r²SCAN ΔSCF on r²SCAN+rVV10 geometries predicts that a surface W atom (bonded to 10 W, and to 2 O of the adsorbate; 0.1 Å above the adsorbate-free surface's top heavy atom) beside reacted H2O2 (split into 2 × OH (on W)) on adsorbate-free W (110) facet (coverage 0.88 per nm²) (remark: its lab check passed, but had no case like this; other products may be lower) has a W 4f7/2 core-electron binding energy (CEBE) from EF on a scale anchored to one measured line of 31.55 eV, a ΔEB(W 4f7/2) relative to the substrate line of 0.16 eV, a W 4f7/2 BE shift from the substrate line (initial-state part only) of 0.40 eV and a core-hole screening contribution to the W 4f7/2 BE shift relative to the substrate signal of -0.24 eV.